DFT results

Crystal, Symmetry, System, observed, Functional, Remark, Result
rhombohedral Re3S4SnTe4, R3m, -, -, r²SCAN, -, mean density of states in a window of roughly ±0.4 eV centred on EF 0.395 states/eV per atom
CdTe, Pnma, "(001) surface, 15.3 Å film", -, SevenNet-0+D3(BJ) (machine-learned potential), -, E_surf 0.38 J/m²
Ti2ZnAl3, -, "(100) film, about 8 Å thick (on the ordered crystal's own axes)", -, GGA-PBEsol, -, vacuum work function 4.20 eV
rhombohedral ordered In0.6Ga0.4P0.4Sb0.6(11-20), R3m, slab thickness = 8.6 Å, -, HISS+SOC, -, ionization energy 5.25 eV
triclinic La2O9W2, P-1, "gadolinium dopant on a lanthanum site (Gd_La) (site 1 of 2), site fraction 1/4", -, r²SCAN, doubtful: it includes the strain energy of another functional's geometry, substitution energy 0.85 eV
trigonal CoLa6Te2, P31m, -, -, GGA-PBEsol, -, mean density of states in a window of roughly ±0.4 eV centred on EF 1.020 states/eV per atom
monoclinic LaNb2Ni9, C2/m, "neutral niobium vacancy (V_Nb), pure-element reservoirs, 36-atom supercell", -, HSE, doubtful: it includes the strain energy of another functional's geometry, formation energy E_f 1.64 eV
tetragonal La4PdRh, P4/mcc, -, -, GGA-PBEsol, -, computed energy gap 0.00 eV
Na2CrO4, I-42m, -, Na2CrO4 (Cmcm): formation enthalpy = -317.6 kcal/mol (298 K), GGA-PBEsol, -, E_form -1.94 eV per atom
monoclinic SSe3SnTa, Pm, "ultrathin sheet, 1 layer thick", -, HSE06+D3(BJ), -, mean density of states in a window of roughly ±0.2 eV centred on EF 0.325 states/eV per atom
tetragonal Al3Co3Ti2, P4mm, "neutral cobalt vacancy (V_Co) (next to 2 Al, 6 Co and 4 Ti), pure-element reservoirs, 32-atom supercell", -, r²SCAN+rVV10, -, formation energy E_f 1.39 eV
hexagonal AuGa3Mg3Pd2, P-62m, "indium dopant on a magnesium site (In_Mg), site fraction 1/9", -, HSE, -, substitution energy 0.46 eV
trigonal CN4V2W3, P3m1, -, -, PBEsol+DMFT, -, highest long-lived on-site d-electron moment in the paramagnetic (PM) phase 0.159 μ_B; largest instantaneous d-shell moment m_inst 1.722 μ_B
tetragonal AgIn4La5(110), P4/mmm, slab thickness = 7.8 Å, -, r²SCAN+SOC, -, mean density of states in a window of roughly ±0.2 eV centred on EF 1.178 states/eV per atom
TiNb2B2, P4/mbm, "(100) surface, 12.2 Å film", -, mBEEF, doubtful: it includes the strain energy of another functional's geometry, E_surf 3.01 J/m²
orthorhombic AuNbRu, Cmcm, -, -, HSE, -, mean density of states in a window of roughly ±0.4 eV centred on EF 0.346 states/eV per atom
MgBeZn2Te4, P3m1, "(11-20) surface, 10.6 Å film", -, r²SCAN+SOC, doubtful: it includes the strain energy of another functional's geometry, E_surf 0.25 J/m²
Heusler TiCo2Al, Fm-3m, "V substituting for Ti, 1 in 8", -, GGA-PBEsol, -, mean density of states in a window of roughly ±0.4 eV centred on EF 0.600 states/eV per atom; spin polarisation of the electronic states near the Fermi level 40.06 %; total magnetic moment per cell 8.843 μ_B; maximum spin magnetic moment on a single atom 0.632 μ_B
Pt7Ag6, R-3m, -, -, PET-OMat-S (machine-learned potential), -, Voigt–Reuss–Hill shear modulus 32.62 GPa; Hill-averaged Young's modulus 90.89 GPa; elastic constant C11 211.2 GPa; elastic constant C12 121.4 GPa; elastic constant C13 94.60 GPa; elastic constant C33 230.3 GPa
cubic CoGaHfNi(110), F-43m, slab thickness = 8.5 Å, -, r²SCAN+rVV10, doubtful: it includes the strain energy of another functional's geometry, E_surf 2.35 J/m²
rhombohedral MgO6Ti3(11-20), R-3, slab thickness = 7.7 Å, -, HSE, -, computed Eg^dir 1.014 eV
monoclinic Pb4Se4SnTe, Cm, "neutral tin-on-selenium antisite defect (Sn_Se) (site 2 of 4), pure-element reservoirs, 30-atom supercell", -, HSE, doubtful: it includes the strain energy of another functional's geometry, formation energy E_f 3.14 eV
orthorhombic AgCuO4Ru, Imma, "neutral silver-on-ruthenium antisite defect (Ag_Ru), pure-element reservoirs, 28-atom supercell", -, r²SCAN, doubtful, formation energy E_f 3.81 eV
YSI, -, "Br substituting for S in a sheet, 1 in 12", -, HSE, doubtful, vacuum work function 3.69 eV